DFT results

TASK run on H interstitial near the m-HfO₂(001)/a-SiO₂ interface, inside the monoclinic HfO₂ layer, 5.6 Å away from interface 2, 1-fold coordinated by O at charge +1 and 3-fold by Hf at charge -1 (remark: one site in one model; shallow levels aren't counted; its depth differs with its charge) finished: favoured charge state with the Fermi level at the valence band edge of monoclinic HfO₂ = 1 e, stable charge state at EF = E_CBM of monoclinic HfO₂ = -1 e
RPBE at r2SCAN's lattice run on zinc-blende ZnS in F4̄3m, substitutional sodium on the zinc site complexed with interstitial hydrogen, charge 0, C3v symmetry, local vibrational mode: the 2nd highest of 8, a bend or wag of H across its bond to S, 2-fold degenerate finished: harmonic wavenumber for a supercell of 64 lattice sites with single-k-point sampling = 490 cm-1
LAK on r2SCAN geometries run on a-InGaZnO₄ (cooling rate 270 K/ps), Zn atom (bonded to 4 O; 3.64 Å from the defect) at an O vacancy (charge 0; the missing O was bonded to 2 In and 1 Ga; nearest metals Ga at 1.7 Å, In at 2.0 Å, In at 2.5 Å, Zn at 2.9 Å and In at 3.0 Å) (remark: such values missed their lab check; a learned potential made the glass) finished: ⁶⁷Zn quadrupole coupling C_Q (eQV_zz/h) = 44.3 MHz
r²SCAN run on Ir in Fm-3m, free-standing 0.97 nm diameter [110] nanowire, 14 atoms per repeat (remark: not checked against measurements; magnetic here, unlike the bulk, perhaps spuriously) finished: formation energy per atom relative to the parent bulk crystal at 0 K = 1.117 eV/atom, excess energy per unit nominal surface area at 0 K = 3.03 J m⁻²
PBEsol ΔSCF on r2SCAN+rVV10 geometries run on half-monolayer (2×1) phase of O in triply coordinated sites on Mo(110), P atom (bonded to 3 H, and to Mo of the surface) of intact adsorbed PH3, adsorbate coverage of 0.89 per nm² (remark: not checked against measurements) finished: P 2p3/2 BE shift from P with 3 bonded H neighbors in PH₃ vapor (WF of the adsorbate-free surface added) = -1.18 eV
r2SCAN + T-matrix and Boltzmann transport run on zinc-blende GeSi in F4̄3m, substitutional chromium on the silicon site, ordered structure, neutral charge state, 2 unpaired electrons, defect concentration 1×10²⁰ cm⁻³ (remark: this method missed its lab check; leaves out scattering by the defect's spin or reorientation; the real, disordered material conducts heat much less well) finished: mean phonon-defect scattering rate at 0.5 THz (mass perturbation only) = 0.0011 ns⁻¹, mean phonon-defect scattering rate at 1 THz (mass perturbation only) = 0.019 ns⁻¹, mean phonon-defect scattering rate at 1.5 THz (mass perturbation only) = 0.11 ns⁻¹, mean phonon-defect scattering rate at 2 THz (mass perturbation only) = 0.53 ns⁻¹, mean phonon-defect scattering rate at 3 THz (mass perturbation only) = 6.4 ns⁻¹, mean phonon-defect scattering rate at 4 THz (mass perturbation only) = 4.2 ns⁻¹
HSE06 ΔSCF on r2SCAN geometries run on a-InZnO (In:Zn = 1:3), O atom (of those within 4 Å) whose 1s level changes most at an O vacancy holding one H (charge +1) (remark: not checked against measurements; a learned potential made the glass; without the cell's charged background, about 0.2 eV higher per unit of positive charge; some sites aren't minima in HSE06; some sites include a lasting rearrangement of the glass) finished: ΔEB(O 1s) relative to the O average in the defect-free film (mean of 12 sites) = 0.17 eV, O 1s core-level binding energy shift relative to the O average in the defect-free film (minimum over 12 sites) = -0.50 eV, O 1s core-level shift (CLS) from the mean O 1s BE of the defect-free film, maximum across 12 sites = 0.59 eV
HSE06 ΔSCF on r2SCAN+rVV10 geometries run on β-Si₃N₄ (0001) with surface densities of 6.0 nm⁻² for NH₂ and 6.0 nm⁻² for NH, C atom (in C2H6In; bonded to 3 H and In; one of 2 alike) of the adsorbed product of the step N-H* + InMe3 → N-InMe2* + CH4, adsorbate coverage of 0.67 per nm² (remark: not checked against measurements; the product may have lower forms) finished: C 1s XPS chemical shift vs. gas-phase In(CH3)3 (C bonded to 3 H and In) = -2.04 eV
rev-vdW-DF2 run on Rh(acac)(CO)2 adsorbed on Rh(111) precovered with 1.3 acac per nm², 1.57 nm² cell, acac: acetylacetonate finished: longest Rh-C bond length in the adsorbate = 2.03 Å
ωB97M(2)//PBE0-D3(BJ) run on gas-phase reaction TaCl4(NHEt) → TaHCl4 + HN=CHMe (remark: not checked against measurements; the saddle lies below the separated products) finished: one-step enthalpic barrier at 298 K = 156.3 kJ mol⁻¹
transition-state theory on rev-vdW-DF2//r2SCAN+rVV10 run on a-Al₂O₃ (7.2 OH/nm²), MoO2Cl2 adsorbed on a full inhibitor layer of chlorotrimethylsilane (bound by SiMe3Cl + H* → SiC3H9* + HCl; 2.7 per nm²), 1.11 nm² periodic slab, gas held at 10 Pa (remark: not checked against measurements; one patch of a glass that a learned potential made; the slab has a lower form; with estimated vibrations) finished: log10(equilibrium coverage) of the molecularly adsorbed species at 400 °C, as a fraction of sites and with reactions neglected = -10.8
ωB97M-V//r2SCAN+rVV10 run on crystalline SiO₂ in the α-cristobalite form, (101) face, with 4.9 F atoms/nm², ligand transfer F* + Hhfac → hfac* + HF, which hands hfac to a top Si atom (originally bonded to 3 O and 1 F), surface unit cell of 1.63 nm² (remark: r2SCAN+rVV10 missed its lab check on barriers) finished: barrier height measured from the adsorbed state = 1.30 eV, transition state energy with respect to the separated reactants = 0.78 eV, reverse barrier from the adsorbed products = 0.17 eV, overall barrier including desorption (largest rise from any state to a later one) = 1.30 eV
r2SCAN+rVV10 run on Hf₀.₅Zr₀.₅O₂ in the polar orthorhombic Pca2_1 structure with Al replacing 3.12% and Y replacing 3.12% of the cations, charge-balanced by vacancies on 1.56% of the O sites, zero stress, one Hf₁₅Zr₁₅AlYO₆₃ SQS supercell, coherent switching, oxygen moving across the cation planes, Pbcm pathway (remark: not checked against measurements) finished: ΔEsw (switching barrier) = 134.4 meV per formula unit, energy of the switched state relative to the initial state, with the dopant sites unchanged = 0.3 meV per formula unit, switched charge density along c divided by two (Ps) = 70.3 μC/cm2
r2SCAN+rVV10 run on bare ruthenium(0001), (cyclopentadienyl)tris(dimethylamido)hafnium adsorbed on a full inhibitor layer of butylamine (bound by BuNH2 → C4H10N* + ½ H2; 2.5 per nm²), less one molecule per cell,, 1.57 nm² surface unit cell (remark: not checked against measurements) finished: adsorption energy of the intact molecule, negative when bound = -1.98 eV
PBEsol on HSE06 geometries run on monoclinic HfO2 in P21/c, P on O's site, charge 0, spin 1/2, on the O site with 3 Hf at a mean 2.08 Å, about C1 symmetry, nucleus: Hf with 6 O at 2.03 to 2.24 Å and 1 P at 2.75 Å, 2.75 Å from the atom with the most spin (remark: this charge is never the stable one; the isotropic part lacks core polarization) finished: isotropic hyperfine coupling constant of ¹⁷⁷Hf = 20.7 MHz, ¹⁷⁷Hf anisotropic hyperfine parameter b (A∥ = a + 2b) = 2.86 MHz
harmonic transition-state theory on rev-vdW-DF2 run on reaction Al(CH3CH(CH2)CH3)3Cl* → Al(CH3CH(CH2)CH3)2Cl* + CH3CH(CH2)CH3* on Al-terminated γ-TiAl(110) (remark: this method missed its lab check on barriers; only an estimate, as no saddle converged) finished: log10(kf/s⁻¹) at 200 °C = 9.1, log10(kf/s⁻¹) at 300 °C = 9.8, log10(kf/s⁻¹) at 400 °C = 10.3, log10(k_rev/s⁻¹) at 300 °C, per site at unit coverages = 6.6
RPBE ΔSCF on r2SCAN+rVV10 geometries run on pristine RuAl(110), O atom (in Cl2MoO2; bonded to Mo, and to Al and 2 Ru of the surface) of reacted MoO2Cl2 (split into Cl2MoO (on Al and Ru) and O (on Al and Ru)), adsorbate coverage of 1.00 per nm² (remark: its lab check passed, but had no case like this; other products may be lower) finished: O 1s binding energy (referenced to the Fermi level, calibrated to one measured line) = 530.13 eV
PBEsol run on Si, substitutional antimony atom, in the q = +1 charge state finished: d_Sb–Si (4 nearest Si) = 2.56 Å, radial force constant kr between Sb and each of its 4 nearest Si neighbours = 7.2 eV/Å²
HSE06+rVV10 on r2SCAN+rVV10 geometries run on single V atom on freestanding 1T-SnS₂ monolayer with two S vacancies at nearest sites on opposite faces, adsorbed state, 46-atom supercell of the sheet finished: absolute HOMO level on the vacuum scale, atom side = -5.46 eV, bottom empty electronic level, measured from the vacuum level on the side where the atom sits = -4.99 eV
B2GP-PLYP-D3(BJ)//ωB97X-D3(BJ) run on gas-phase dissociative ionization e⁻ + TeMe → Te⁺ + CH3 + 2 e⁻ (remark: not checked against measurements) finished: reaction threshold energy from thermochemistry at 0 K = 11.08 eV
r2SCAN+rVV10 run on pristine AlN(101̄0), C atom (bonded to H and 2 C, and to Al of the surface) of intact adsorbed MgCp2, adsorbate coverage of 1.08 per nm² (remark: partly dissociated, with a bond stretched by over 18%) finished: bond distance R(C–H) = 1.11 Å, smallest bonded C–C distance = 1.41 Å, largest bonded C–C distance = 1.45 Å, adsorbate–surface C–Al bond length = 2.35 Å, height along the surface normal, measured from the adsorbate-free slab's topmost heavy atom = 2.0 Å
RPBE//rev-vdW-DF2 run on an adlayer of NH on N/Ti-terminated TiN(100), 1.07 nm² cell (remark: not checked against measurements; lies above a mixture of thinner and denser layers in rev-vdW-DF2) finished: average formation energy per adsorbed species at 5.6 per square nanometre, relative to NH₃ and H₂ in the gas phase = 1.08 eV
r2SCAN+rVV10 run on isolated slab with 6 metal-atom layers built from bulk P21/c ZrO₂ in the (010) orientation, 3 H₂O adsorbed on each surface per 27 Å² cell (remark: not checked against measurements) finished: cation-plane spacing d(1–2), numbered from the outermost plane, mean of top and bottom = 2.623 Å, cation-plane spacing d(2–3), numbered from the outermost plane, mean of top and bottom = 2.619 Å, cation-plane spacing d(3–4), numbered from the outermost plane, mean of top and bottom = 2.617 Å
DD-PBE0 on r2SCAN+rVV10 geometries run on rutile TiO₂ with 1 Ti replaced by Sn in a supercell of 8 formula units, strained (110) film, lattice-matched in plane to MoO₂, space group No. 8, Cm (remark: not checked against measurements) finished: computed band-gap energy = 3.5 eV